Computed values

Compound & Space group & Case & Theory & Remark & Result \\
\hline
gas-phase reaction e + SiH$_{2}$I$_{2}$ → SiH$_{2}$I + I⁺ + 2e & - & - & B2GP-PLYP-D3(BJ)//ωB97X-D3(BJ) & not checked against measurements & thermochemical threshold E$_{th}$(0 K) 13.31 eV \\
Si(OH)$_{2}$-Si bond cleavage on model Si(100) (edge of a Si10 cage, H caps, etchant: F⁻, solvent: water) & - & 3 additional explicit water molecules, 1 M etchant, associative mechanism & ωB97M-V/SMD//B3LYP-D4 & this method missed its lab check & electronic energy of the reactant complex relative to the isolated reactants -62.0 kJ/mol; electronic energy of transition state 1 (silicon–fluorine bond formation) referenced to the infinitely separated reactants -41.9 kJ/mol; E$_{el}$(INT1, adduct) − E$_{el}$(separated reactants) -60.3 kJ/mol; relative electronic energy of TS2 (Si–Si scission, separated reactants = 0) -47.9 kJ/mol; electronic energy of the bond-cleaved second intermediate (new substituent at the center) measured from the reactants at infinite separation -64.5 kJ/mol; ΔE(TS3, H transfer) relative to isolated reactants -41.2 kJ/mol \\
Si(OSiH$_{3}$)$_{3}$-GeH$_{3}$ + HF$_{2}$⁻(aq) (Si–Ge cleavage, cluster model of SiGe under native oxide) & - & 3 additional explicit water molecules, 1 M etchant, associative mechanism & ωB97M-V/C-PCM//B3LYP-D4 & this method missed its lab check; B3LYP-D4 and ωB97M-V disagree, so the saddle may be misplaced; ωB97M-V's barriers for Ge and SiGe are far above those from measured etch rates & largest free energy barrier at 25 °C measured from the reactants or any preceding minimum 63.5 kJ/mol; log10 of the Eyring rate constant per bond (s⁻¹) at 25 °C and 1 M etchant 1.7 \\
Ir & Fm-3m & Ti-O pair (Ti on Ir's site and O off-centre on a vacant Ir site), 108-site supercell, 1.87 Å apart, on lattice sites 2.72 Å apart, sharing 2 host neighbours, O beside 2 Ir & PBEsol on rescaled r2SCAN geometries & the same calculation in r2SCAN missed its lab check on indium's pairs in Cu and Ag; may include binding to the vacancy beside O; the interaction reaches far, so further shells and periodic images may matter & E$_{bind}$ (> 0 attractive, < 0 repulsive) 0.794 eV \\
reaction Ru(EtCp)2* → Ru(cyclo[C(CHCH3)CHCHCHCH])(EtCp)* + H* on Ru(0001) precovered with 5.0 H per nm² & - & slab cell with a surface area of 1.59 nm² & rev-vdW-DF2 & this method missed its lab check on clean surfaces' barriers; the search may have missed a lower arrangement of the layer & E$_{a}$ from the adsorbed reactant 0.48 eV; E$_{TS}$(covered) − E$_{TS}$(clean), both relative to the gas phase 0.11 eV \\
carbon & Fd-3m & Be substitutional, lowest-energy configuration for each charge state & HSE06 hybrid DFT & the spin is unsure & relaxation volume ΔV$_{rel}$ of the 0 charge state 4.3 Å³; dE_f/dε for biaxial strain in the (001) plane, tension positive, q = 0 -220 meV/%; lowest slope of formation energy vs. tensile strain among defect orientations, uniaxial stress along [110], charge 0 -139 meV/%; dE_f/dε for uniaxial stress ∥ [110] (ε > 0 in tension, q = 0, max. over orientations) -78 meV/% \\
amorphous In-Ga-O with In:Ga = 1:2 & - & Ga atom (neighbours O at 1.77, 1.78 and 1.82 Å; nearest metal Ga at 3.20 Å; 2.11 Å from the defect) at an O vacancy (charge +2; the missing O was bonded to 2 In and 1 Ga; nearest metals Ga at 2.1 Å, In at 2.4 Å, In at 2.7 Å, Ga at 3.0 Å and Ga at 3.4 Å) & r2SCAN meta-GGA & not checked against measurements; a learned potential made the glass; without the cell's charged background, about 0.2 eV higher per unit of positive charge; with the core hole its sign may differ & initial-state ΔBE(Ga 1s) vs. the Ga mean in the defect-free film 1.08 eV; initial-state gallium 1s core-electron binding energy minus that of the same atom without the defect 1.15 eV \\
MeOH adsorbed on amorphous InGaZnO4 with 6.9 OH per nm² & - & molecular adsorption, coverage 0.86 nm⁻² & r2SCAN+rVV10 & one small patch, and a learned potential made the glass; the surface is metastable, as it has a lower form; at best metastable, as a reacted form is lower in r2SCAN+rVV10 & shortest O_ads–Ga_surf bond distance 2.14 Å; shortest H-bond donated by the adsorbate (O–H···O, H···acceptor distance) 1.63 Å; largest Δd(O-H) on adsorption 0.035 Å; largest Δd(C-O) on adsorption 0.011 Å; largest Δd(C-H) on adsorption -0.004 Å \\
β-Si3N4(0001) with 6.0 NH2 and 6.0 NH per nm² & - & band of the antisymmetric C-H stretch of CH3 bonded to N (the higher in wavenumber of 2 such; one mode per cell) at the reacting site after the step N-H* + Hf(NEtMe)4 → N-Hf(NEtMe)3* + HNEtMe, 1.5 nm² cell & GGA-PBEsol & not checked against measurements; the product may have lower forms & out-of-plane IR intensity per cell 0.1 km/mol \\
gaseous SiCl(NH3) & - & name: amminechlorosilicon & ωB97M-V//ωB97X-D3(BJ) & not checked against measurements & vertical ionization energy 6.15 eV; adiabatic ionization energy 6.01 eV; AEA to a weakly bound anionic complex of fragments 0.50 eV; vertical detachment energy of the anion (weakly bound fragments) 1.50 eV \\
Σ5 (310)[001] symmetric tilt grain boundary in CsCl-type IrAl & - & - & RPBE & not checked against measurements & γ$_{GB}$ 1.172 J m⁻² \\
gas-phase dissociation V(NEtMe)⁻ → V⁻ + NEtMe & - & - & ωB97M-V//ωB97X-D3(BJ) & not checked against measurements & E$_{diss}$ at 0 K 2.95 eV \\
clean (110) facet of W & - & reaction SiH3(NSi2H6) → SiH2(NSi2H6)* + H* at a full inhibitor layer of (dimethylamino)trimethylsilane (bound by SiMe3(NMe2) → SiC5H14N* + ½ H2; 2.0 per nm²), less one molecule per cell,, supercell area 1.48 nm², p$_{gas}$ = 10 Pa & transition-state theory on r2SCAN+rVV10 & not checked against measurements; assumes that the H is carried off; with estimated vibrations & base-10 logarithm of the per-site net rate in s⁻¹ at 150 °C, assuming no competing reactions 4.4; base-10 logarithm of the per-site net rate in s⁻¹ at 250 °C, assuming no competing reactions 4.3; base-10 logarithm of the per-site net rate in s⁻¹ at 350 °C, assuming no competing reactions 4.3 \\
monoclinic hafnium oxide & P2$_{1}$/c & H in an interstitial position, charge -1, C1 symmetry, local vibrational mode: the 3rd highest of 3 & HSE06 at r2SCAN's lattice & - & harmonic frequency 1006 cm⁻¹ \\
interstitial N at the coincidence interface of C54 TiSi2(001) with Si-terminated 3C-SiC(111) & - & most stable interstitial site, one solute atom per 0.59 nm², matched at 3:7 surface cells, rotated by 10.7°, SiC strained by 1.6% and 1%, with a the shortest axis and c the longest & r2SCAN meta-GGA & not checked against measurements; an idealized interface, with no sites tried inside the SiC & solute segregation energy from a bulk interstitial position in TiSi$_{2}$ (negative for binding) -2.58 eV \\
the gas-phase dissociative ionization e⁻ + TiCl3(OiPr) → TiCl3⁺ + OiPr + 2 e⁻ & - & - & PBE0-D3(BJ)//ωB97X-D3(BJ) & not checked against measurements & thermochemical threshold E$_{th}$(0 K) 13.00 eV \\